First-principles data

- AlGaCa6, slab model of the (100) surface, t_film ≈ 13 Å, surface ∥ parent {110}_tet, In replacing the outermost Al: PBEsol mean distance to the nearest neighbour 3.286 Å, height between the outermost atoms 10.62 Å, distance from a replaced site to the nearest atom of the rest of the film 3.186 Å
- (0001)-oriented Ni3Sn-type AlLa3 surface (P63/mmc), 13.4 Å thick layer: r2SCAN mean distance to the nearest neighbour 3.254 Å, distance between the film's outermost nuclei 10.87 Å, shortest distance between two atoms 3.228 Å
- Ag3Y2Ba, slab model of the (110) surface, ~8 Å thick, indexed on the ordered crystal's axes, outermost Ba replaced by Eu: PBEsol mean distance to the nearest neighbour 3.027 Å, height between the outermost atoms 5.359 Å, distance from a replaced site to the nearest atom of the rest of the film 3.428 Å
- (11-20)-oriented HgCd2S3 surface (P3m1), 4.1 Å thick layer: r2SCAN mean distance to the nearest neighbour 2.465 Å, distance between the film's outermost nuclei 2.504 Å, shortest distance between two atoms 2.457 Å